Simulation summary

| formula | system | theory | remark | result |
|---|---|---|---|---|
| amorphous SiO2 with 4.1×10¹⁴ F atoms/cm² | etch step (*O)SiF3 + CF3(g) → *OCF3 + SiF3(g) (CF3• breaking the last Si-O back bond, from the O side; once the site has reacted with 1 HF), at a site where one Si atom starts bonded to F at 1.56, F at 1.56, F at 1.57, O at 1.60 Å, 1.45 nm² cell | r²SCAN+rVV10 | this method missed its lab check on barriers; includes a rearrangement after desorption; one patch of a glass that a learned potential made; one site of one small amorphous model; semilocal DFT tends to lower or remove radicals' barriers; the surface is metastable, as it has a lower form | overall energy barrier, desorption included (largest energy rise from any state to any later state) 2.34 eV |
| clean rutile-type SnO2(110) | etch step *OH + *OH → *O + H2O(g) (H2O forming from OH and a neighbouring OH; once the site has reacted with 2 HF), 1.29 nm² cell | r²SCAN+rVV10 | not checked against measurements; a better way to the gas may need less; sensitive to the slab's thickness; the initial surface may have a lower form | overall activation energy (maximum energy rise from any state to any later state, desorption included) 3.75 eV |
| α-PdCl2(110) | ligand transfer Cl* + Hacac → acac* + HCl, which hands acac to a top Pd atom (originally bonded to 4 Cl), 1.55 nm² cell | r²SCAN+rVV10 | this method missed its lab check on barriers; a lower path may exist; the product has a lower form; the saddle may be that of another motion | overall energy barrier, desorption included (largest energy rise from any state to any later state) 2.70 eV |
| amorphous-phase ZrF4 | ligand transfer F* + Hhfac → hfac* + HF, which hands hfac to a top Zr atom (originally bonded to 6 F), 1.39 nm² cell | r²SCAN+rVV10 | this method missed its lab check on barriers; one site of one small amorphous model; other bonds change too; the saddle may be that of another motion | overall energy barrier, desorption included (largest energy rise from any state to any later state) 1.26 eV |
| (2×1)-reconstructed Si0.5Ge0.5(100) surface with each dimer atom terminated by one chlorine atom | etch step (*Ge)GeCl3 + *Si-Cl → *Ge-*Si + GeCl4(g), where the two that stay were already bonded before the step (GeCl4 leaving, with a neighbour's Cl; once the site has reacted with 2 HCl), at the Ge that starts bonded to Cl at 2.15, Cl at 2.15, Cl at 2.16 and Ge at 2.49 Å, whose 2.49 Å bond breaks, 1.22 nm² cell | HSE06-D3(BJ)//r²SCAN+rVV10 with a ωB97M-V cluster correction | r2SCAN+rVV10 missed its lab check on barriers; a better way to the gas may need less; includes the strain of a crowded layer; one random arrangement of the alloy | overall activation energy (maximum energy rise from any state to any later state, desorption included) 2.04 eV |
| oxygen diffusion from below toward the Ru(10-11) surface | the most weakly bound atom of an adsorbed layer of 15.1 O atoms/nm² (10 per cell), with the others left on the surface, from its most stable site 2.15 to 4.3 Å deep to that up to 2.15 Å deep | r²SCAN+rVV10 on rescaled rev-vdW-DF2 geometries | not checked against measurements | overall barrier height excluding zero-point energy 1.00 eV |
| fluorinated (10-10) facet of wurtzite-phase ZnO carrying 11.9 F per square nanometre | ligand transfer F* + BCl3 → Cl* + BFCl2, which hands Cl to a top Zn atom (originally bonded to 4 F and 1 O; already with 1 Cl in place of as many F), 1.34 nm² cell | r²SCAN+rVV10 | this method missed its lab check on barriers; a barrierless path may exist; a more strongly bound state lies off this path; the saddle covers only part of the step; the surface is metastable, as it has a lower form | overall energy barrier, desorption included (largest energy rise from any state to any later state) 0.46 eV |
| penetration of atomic fluorine into the silicon-terminated (021) surface of ZrSi2 | axes c < a < b, 1.6 F atoms/nm², from its most stable site up to 2.58 Å deep to that 2.58 to 5.16 Å deep | r²SCAN+rVV10 on rescaled rev-vdW-DF2 geometries | not checked against measurements; the saddle leads to a state with a displaced host atom | overall barrier height excluding zero-point energy 0.82 eV |
| fluorinated β-Ga2O3(010) with 11.6×10¹⁴ F/cm² | ligand transfer F* + TiBr4 → Br* + TiFBr3, which hands Br to a top Ga atom (originally bonded to 3 F and 2 O), 1.37 nm² cell | HSE06-D3(BJ)//r²SCAN+rVV10 | r2SCAN+rVV10 missed its lab check on barriers; a higher saddle may lie on the way; a more strongly bound state lies off this path; the surface is metastable, as it has a lower form | overall energy barrier, desorption included (largest energy rise from any state to any later state) 0.75 eV |
| amorphous InGaZnO4 with 6.9 OH per nm² | reaction O-H* + O-Mg(C5H5)* → (O)2Mg* + CpH (later ligand exchange; following O-H* + MgCp2 → O-Mg(C5H5)* + CpH; the grafted Mg is bonded to one O and one OH of the surface), 1.16 nm² cell | RPBE//r²SCAN+rVV10 | r2SCAN+rVV10 missed its lab check on barriers; may be largely strain; one patch of a glass that a learned potential made; the path ends above the lowest product, and the step's own rise may be far lower | overall activation energy, largest rise from any state to a later one, with desorption included 0.66 eV |
| β-Si3N4(0001) slab with 6.0 NH2 and 6.0 NH surface sites per nm² | reaction N-H* + SiBr4 → N-SiBr3* + HBr (first ligand exchange), 1.50 nm² cell | RPBE//r²SCAN+rVV10 | r2SCAN+rVV10 missed its lab check on barriers; includes a rearrangement after desorption | overall activation energy (maximum energy increase from any state to any later state, including desorption) 1.29 eV |
| penetration of atomic phosphorus into the silicon-terminated (10-12) surface of NbSi2 | 1.0 P atoms/nm², from its most stable site on the surface to that up to 2.15 Å deep | BEEF-vdW on rescaled rev-vdW-DF2 geometries | not checked against measurements; the saddle leads to a state with a displaced host atom | overall barrier height excluding zero-point energy 3.67 eV |